First-principles data

formula	space group	case	theory	remark	calculated band gap [eV]
CaCd2Sb2	P-3m1	-	HSE06@PBE	doubtful: the step to a band edge, which was taken from another method's bands, may not hold here	0.40
CaAl2CGe	P3m1	-	TPSS	-	0.00
MoSeTe	P3m1	(0001)-plane biaxial strain: +1.5%, cell clamped out of plane	PBE0@PBE	-	1.43
ZnSnF6	Pm	(100)-plane biaxial strain: -1%	HSE06@PBE	-	4.07